Task: estimate the binary-encounter-Bethe (BEB) theory on G0W0 levels//ωB97X-D3(BJ) result for gaseous SiH3Me (name: methylsilane) (remark: not checked against measurements).
Answer: electron-impact ionization rate coefficient (Maxwellian electrons, kT = 2 eV) 1.2e-16 m³/s, electron-impact ionization rate coefficient (Maxwellian electrons, kT = 3 eV) 1.3e-15 m³/s, electron-impact ionization rate coefficient (Maxwellian electrons, kT = 5 eV) 9.8e-15 m³/s and electron-impact ionization rate coefficient (Maxwellian electrons, kT = 10 eV) 5.5e-14 m³/s

Q: What does r²SCAN+rVV10 give for antipolar orthorhombic (Pbca) ZrO2 doped with 6.25 cat.% Ga, charge-compensated by oxygen vacancies on 1.56% of the O sites (coherent with the (111) plane of the polar phase at +3% biaxial strain, in its own most stable orientation, one SQS supercell (Zr30Ga2O63)) (remark: not checked against measurements)?
A: The calculated band gap (counting any defect levels) is 4.1 eV.

Task: estimate the r²SCAN molecular dynamics result for one impact of a neutral 25 eV Ar atom on bare amorphous InGaZnO4 (normally incident, offset 0.1 Å from the centre of the widest interatomic gap at the top, straight-line path 1.13 Å from the O 1.8 Å below the top and 1.83 Å from the Zn 2.4 Å below the top, Ts = 0 K, at maximum projectile force) (remark: the total energy wasn't well conserved; one trajectory, not a mean; a learned potential made the glass).
Answer: kinetic energy of the projectile 0.73 eV

Task: estimate the DD-PBE0 on HSE06 geometries result for Au on Si's site next to interstitial vanadium (V, which isn't a vacancy) in diamond cubic Si (Fd-3m) (charge +2, spin 1, about C2v symmetry, nucleus: Si with 3 Si at 2.35 to 2.39 Å, 1 V at 2.45 Å and 1 Au at 2.48 Å, 2.45 Å from the atom with the most spin, mean of 2 alike).
Answer: net spin on the atom (in its Voronoi cell) -0.061 electrons

Task: estimate the r²SCAN+rVV10 result for a freestanding ZrO2 membrane with (111) faces and 3 cation layers, derived from the polar oIII polymorph (Pca2_1) (polar axis [001], coverage of 4 H2O per 46 Å² on each face, with 1 H⁺ per 46 Å² shifted from the positive face to the negative face) (remark: not checked against measurements).
Answer: surface stress along the cell's 7.17 Å edge (positive if tensile) 1.04 N/m, surface stress perpendicular to the cell's 7.17 Å edge (positive if tensile) 0.70 N/m and magnitude of the shear surface stress along the cell's 7.17 Å edge 0.03 N/m

Task: estimate the harmonic transition-state theory on r²SCAN+rVV10//rev-vdW-DF2 result for cyclo[C(CO)CHCHCHCH](ads) + O(ads) → cyclo[C(CO)CCHCHCH](ads) + OH(ads) on Pt(111) (remark: the same calculation in rev-vdW-DF2 missed its lab check on barriers).
Answer: log10 of the forward rate constant in s⁻¹ (200 °C, per site at unit coverages) -2.6, log10 of the forward rate constant in s⁻¹ (300 °C, per site at unit coverages) 0.3, log10 of the forward rate constant in s⁻¹ (400 °C, per site at unit coverages) 2.3 and log10 of the backward rate constant in s⁻¹ (300 °C, per site at unit coverages) 5.6

Q: What does HSE06 ΔSCF on r²SCAN+rVV10 geometries give for an Al atom (bonded to 2 C and Cl, and to Ge of the surface) of intact adsorbed AlMe2Cl on clean Si0.5Ge0.5(100)-p(2×2) with buckled dimers (adsorption density 0.82 nm⁻²) (remark: not checked against measurements; one random arrangement of the alloy; at best metastable, as a reacted form is lower)?
A: The core-level Al 2p3/2 binding-energy shift (relative to Al bonded to 2 C and Cl in gaseous AlMe2Cl) is -2.55 eV.

Task: estimate the r2SCAN result for the complex formed by indium-site beryllium and antisite phosphorus on the indium sublattice (BeIn–PIn) in InP (charge +1, atom: In with 4 P at 2.54 to 2.68 Å, 4.2 Å from the defect).
Answer: Bader charge of In (ground state) 0.82 e and change in the Bader charge of In (from the perfect crystal) 0.00 e

Task: estimate the ωB97M-V/SMD//B3LYP-D4 result for the intermediate in the aqueous cleavage of the Si-Si bond of Si(OH)3-SiH2CH3 (a cluster model of carbon-doped silicon) by water (3 further explicit waters, in pure water, associative path; at this point: adduct).
Answer: Si-Si Wiberg bond order (bond to the leaving group) 0.89, intrinsic atomic orbital charge on the central Si 1.50 e and intrinsic atomic orbital charge on the leaving Si 0.53 e

Task: estimate the ωB97M-V/SMD//B3LYP-D4 with 12 explicit outer waters result for the aqueous equilibrium [Ge(OH)5]⁻ + C2H4O3 ⇌ [Ge(C2H2O3)(OH)3]⁻ + 2 H2O (ligand, in any protonation state: glycolate) (remark: not checked against measurements, and ωB97M-V/SMD's mean absolute error on binding constants is 2.5 log units).
Answer: log10 of the equilibrium constant at 25 °C 10.4 and standard Gibbs energy of reaction at 25 °C -59.6 kJ/mol

Task: estimate the r²SCAN on HSE06 geometries result for F on N's site next to F on N's site in wurtzite GaN (P63mc) (charge +1, spin 1/2, about C1 symmetry, nucleus: Ga with 1 F at 1.88 Å, 2 N at 1.92 to 1.93 Å and 1 Ga at 2.51 Å, 3.19 Å from the atom with the most spin) (remark: this charge is never the stable one).
Answer: quadrupole coupling eQVzz/h of ⁶⁹Ga 47.2 MHz and net spin on the atom (in its Voronoi cell) 0.160 electrons

Task: estimate the r²SCAN+rVV10 result for the reaction O-Sb(OEt)2* + H → O-Sb(OEt)* + EtOH (ligand's removal by a hydrogen atom; following O-H* + Sb(OEt)3 → O-Sb(OEt)2* + EtOH; the grafted Sb is bonded to one O of the surface) on low-cristobalite SiO2(101) with 4.9 single silanol groups per square nanometre (1.63 nm² surface cell).
Answer: H-O distance at the transition state (a bond that the reaction forms) 1.39 Å, Sb-O distance at the transition state (a bond that the reaction breaks) 2.11 Å and lower bound on the transition state's imaginary frequency 1189 cm-1

Q: What does r²SCAN+rVV10 give for a bilayer of GaSe-type GaInSe2 (Se-Ga-In-Se from the bottom) on SnSe2 in AbC BaaB stacking (site order bottom to top, uppercase = anion, coherently strained layers) (remark: not checked against measurements)?
A: The valence band maximum relative to the vacuum above (at 0.25 of the way from Γ to K) is -6.246 eV, the share of the valence band maximum on layer 1 from the bottom is 14 %, the share of the valence band maximum on layer 2 from the bottom is 86 %, the conduction band minimum relative to the vacuum above (at M) is -5.581 eV, the share of the conduction band minimum on layer 1 from the bottom is 99 % and the share of the conduction band minimum on layer 2 from the bottom is 1 %.

Q: What does HSE06 give for cadmium-site molybdenum (MoCd) in CdTe (using elemental reference phases for the atomic chemical potentials) (remark: a hybrid suits this metal reservoir poorly; not checked against measurements)?
A: The formation energy with Fermi level in mid gap is 2.90 eV, the most stable charge with Fermi level in mid gap is 1 e, the formation energy with Fermi level at valence band top (charge +2) is 1.73 eV, the formation energy with Fermi level at valence band top (charge +1) is 2.12 eV and the formation energy with Fermi level at valence band top (charge 0) is 3.03 eV.

Task: estimate the r2SCAN result for Ag at the coincidence interface of Ru(0001) with Ti(0001) (most stable site, one solute atom per 1.01 nm², matched at 16:13 surface cells, rotated by 13.9°, Ti strained by 2.2% and 2.2%) (remark: an idealized interface, with no sites tried inside the Ti; a lower structure may exist).
Answer: shortest Ag-Ru distance from the solute 2.73 Å, shortest Ag-Ti distance from the solute 2.76 Å, Hirshfeld magnetic moment of the Ag solute 0.00 μB and Voronoi volume of the Ag solute 14.8 Å³

Task: estimate the RPBE//rev-vdW-DF2 result for CF2C(O)O on Ir(100) (remark: the same calculation in rev-vdW-DF2 missed its lab check).
Answer: formation energy (against H2O(g), CH4(g), HF(g) and H2(g)) 5.35 eV

Task: estimate the r²SCAN on HSE06 geometries result for the complex formed by gallium-site calcium and gallium-site zirconium (CaGa–ZrGa) in monoclinic Ga2O3 (charge +1, spin 1/2, on the Ga site with 6 O at a mean 2.00 Å and the Ga site with 6 O at a mean 2.00 Å, about C1 symmetry, nucleus: Ga with 6 O at 1.93 to 2.07 Å, 2.07 Å from the atom with the most spin) (remark: the isotropic part lacks core polarization; in a test radical the isotropic part was over 25% off the all-electron value).
Answer: isotropic ⁶⁹Ga hyperfine coupling a -43.6 MHz and axial ⁶⁹Ga hyperfine coupling b (A∥ = a + 2b) -0.63 MHz

Q: What does LAK on r²SCAN geometries give for an O atom (bonded to 3 Zn at 1.88 to 1.96 Å) in amorphous In-Zn oxide (In:Zn = 1:3) (defect-free, quenched sample 5) (remark: such values missed their lab check; a learned potential made the glass)?
A: The quadrupole coupling C_Q of ¹⁷O is 3.25 MHz.

Task: estimate the HISS result for a calcium vacancy (VCa) in cubic CaF2 (total magnetization (μB): 1 for q = -1, 0 for q = -2) (remark: one vibration describes it poorly; such values missed their lab check).
Answer: Huang Rhys factor (charge -1, from the geometry of charge -2) 42, effective phonon energy (charge -1, along the -1/-2 configuration coordinate) 42 meV, Huang Rhys factor (charge -2, from the geometry of charge -1) 120, effective phonon energy (charge -2, along the -1/-2 configuration coordinate) 32 meV and emission width at 0 K (electron capture at charge -1) 0.98 eV

Q: What does harmonic transition-state theory on RPBE//rev-vdW-DF2 give for WOF4* → WF4* + O* on Si-terminated tetragonal WSi2(112) with 14.5 preadsorbed Si atoms/nm² (surface cell area 1.24 nm²) (remark: an adsorbed state may be short-lived; the search may have missed a lower arrangement of the layer; only an estimate, as no saddle converged; may be too fast, as any rise to the separated fragments isn't counted)?
A: The log10 of the forward rate constant in s⁻¹ (200 °C) is 1.3, the log10 of the forward rate constant in s⁻¹ (300 °C) is 3.1 and the log10 of the forward rate constant in s⁻¹ (400 °C) is 4.4.

Q: What does r2SCAN give for Ca at the Σ7 [-111] symmetric tilt boundary with a (321) boundary plane in bcc Mo (area per solute atom of 0.93 nm²) (remark: not checked against measurements)?
A: The free-surface segregation energy from a substitutional site in bulk Mo (negative if bound) (solute at its most stable site on either fracture surface) is -4.47 eV.

Q: What does HSE06 on r²SCAN geometries give for an O atom (neighbours Ga at 1.90 Å (which has 3 O), Ga at 1.90 Å (4 O), In at 2.18 Å (5 O), In at 2.53 Å (6 O); 3.23 Å from the defect) at an O vacancy with one H 3.4 Å away (charge 0; as H on metal; the missing O was bonded to 1 Ga and 3 Zn; the metals nearest to the vacant site are Zn at 1.7 Å, Ga at 1.8 Å, Zn at 2.0 Å, In at 3.2 Å and Ga at 3.5 Å) in amorphous indium gallium zinc oxide with an atomic ratio of In:Ga:Zn = 3:2:1 (remark: not checked against measurements; a learned potential made the glass; this form is never the stable one in HSE06)?
A: The isotropic ¹⁷O hyperfine coupling is -35.5 MHz, the principal ¹⁷O hyperfine value (smallest in size) is -22.8 MHz, the principal ¹⁷O hyperfine value (middle in size) is -23.1 MHz and the principal ¹⁷O hyperfine value (largest in size) is -60.5 MHz.

Q: What does PBEsol on r²SCAN+rVV10 geometries give for a free-standing (010) film of 6 cation layers cut from polar orthorhombic (Pca21) ZrO2 (polar axis c, 2×1 cell, bare, doped with 1 Al for Zr and 1 interstitial H per 54 Å² cell, dopants in the outermost cation layer) (remark: not checked against measurements)?
A: The solution energy (taking up corundum and H2O and giving off monoclinic ZrO2) is -0.779 eV per Al and the change on doping in the vacuum-level step (face near the dopants minus far face) is -0.87 eV.

Q: What does LAK on r²SCAN geometries give for Se-doped InAlP2 (P4̅m2), 1.56% Se_P, 3.4×10²⁰ cm⁻³ (ordered alloy, periodically repeated neutral dopants, lattice constants fixed at the undoped r2SCAN values, no SOC) (remark: not checked against measurements)?
A: The number of free electrons per dopant is 1.

Q: What does r²SCAN+rVV10 give for an N atom (in H8NSi3; bonded to 3 Si, and to Cu of the surface) of reacted trisilylamine (split into H8NSi3 (on Cu) and H (on Cu)) on pristine Cu(100) (adsorption density 0.99 nm⁻²) (remark: other products may be lower)?
A: The shortest bond length N-Si is 1.74 Å, the longest bond length N-Si is 1.84 Å, the bond length N-Cu (to the surface) is 2.24 Å and the height above the adsorbate-free surface's top heavy atom is 2.3 Å.

Q: What does ωB97X-D3(BJ) give for the gas-phase ligand-exchange TS for SnH3(CH3) + BH3 → SnH4 + BH2CH3 (on the S = 0 spin surface)?
A: The magnitude of the imaginary frequency is 296 cm-1, the Sn-B distance (additional bond between the two reactants) is 2.65 Å, the Sn-B Mayer bond order (additional bond between the two reactants) is 0.20 and the total Hirshfeld charge on the first reactant's atoms is 0.23 e.

Task: estimate the HSE06 on r²SCAN geometries result for a Zn atom (neighbours O at 1.93, 2.11, 2.14 and 2.48 Å; H at 1.64 Å; nearest metal Ga at 2.82 Å; 1.64 Å from the defect) at an O vacancy holding two H (charge 0; as two H on metals; the missing O was bonded to 3 In and 1 Zn; nearest metals Zn at 2.3 Å, In at 2.3 Å, In at 2.4 Å, In at 2.5 Å and In at 3.0 Å) in amorphous indium gallium zinc oxide with an atomic ratio of In:Ga:Zn = 1:3:6 (remark: such values missed their lab check; a learned potential made the glass).
Answer: quadrupole coupling C_Q of ⁶⁷Zn 40.5 MHz and field-gradient asymmetry η 0.76

Task: estimate the HSE06-D3(BJ)//r²SCAN+rVV10 result for the reaction O-H* + TiF4 → O-TiF3* + HF (first ligand exchange) on hydroxylated monoclinic-phase HfO2(-111) at 2.3 terminal plus 2.3 bridging OH per nm² (1.31 nm² supercell) (remark: r2SCAN+rVV10 missed its lab check on barriers).
Answer: activation barrier (from the adsorbed state) 0.97 eV, transition-state energy (relative to the separated reactants) -2.00 eV, reverse barrier (from the adsorbed products) 0.59 eV and overall barrier (largest rise from any state to a later one, desorption included) 0.97 eV

Q: What does rev-vdW-DF2 give for substitutional Mg at the Ni site 3.3 Å below the Ni/Si-terminated NiSi(010) surface (lattice parameters b < a < c) (remark: this method missed its lab check on pure metals)?
A: The substitution energy (Mg taken from solid Mg, Ni returned to ferromagnetic solid Ni) is 2.37 eV and the segregation energy (from the like site 5.0 Å deep, negative if this site is favored) is -0.11 eV.

Task: estimate the transition-state theory on HSE06-D3(BJ) on r²SCAN+rVV10 geometries result for one He atom on free-standing graphene with a divacancy whose 4 rim atoms each carry one H (remark: not checked against measurements; rough, by a factor of ten or more; no tunnelling).
Answer: log10 of the rate of crossing the barrier through the sheet in s⁻¹ (per opening, from the gas at 1 bar, 25 °C) -27.7 and log10 of the rate of crossing the barrier through the sheet in s⁻¹ (per opening, from the gas at 1 bar, 400 °C) -8.6

Task: estimate the HSE06 result for a (Al2Ga)≡N• dangling bond near the SiO2/polar Al0.25Ga0.75N interfaces (0.8 Å into the Al0.25Ga0.75N from interface 2, the N face, (000-1), of Al0.25Ga0.75N against SiO2, total charge 0, reaction: N-H + H′2 → N-H′ + HH′) (remark: one path at one site in one model; not checked against measurements).
Answer: energy of the initial state relative to the neutral passivated site alone and H2 in the gas 0.67 eV, energy of the transition state relative to the neutral passivated site alone and H2 in the gas 2.22 eV and energy of the final state relative to the neutral passivated site alone and H2 in the gas 0.67 eV

Q: What does r2SCAN give for an O atom (bonded to 3 Ga; 2.63 Å from the defect) at interstitial H (charge -1; as H on metal; nearest metals Ga at 1.6 Å, Ga at 2.3 Å, Ga at 2.6 Å, Ga at 3.0 Å and Ga at 3.2 Å) in gallium zinc oxide (amorphous, 5 Ga per 1 Zn) (remark: such values missed their lab check; a learned potential made the glass; usually not the lowest form at this charge)?
A: The quadrupole coupling C_Q of ¹⁷O is 6.11 MHz and the field-gradient asymmetry η is 0.22.